First-principles data

Compound	Symmetry	Case	Functional	Result
lutetium pyrosilicate	C2/m	ε_[100] = +1.2%, uniaxial	PBEsol	strain energy Es 1.164 meV/atom; longitudinal stress in uniaxial tension (+) or compression (−) 2.657 GPa
Bh CoPt	P-6m2	-	EAM (force field)	lowest optical-branch frequency at the BZ center (negative for an imaginary mode) 123.1 cm^-1